Computed values

| Compound | Space group | Method | ΔE<sub>coh</sub> (DMC − DFT) [eV per atom] |
|---|---|---|---|
| SiB12C2 | Cm | diffusion Monte Carlo on cohesion (with LDA's fixed nodes, against r²SCAN) | -0.14 |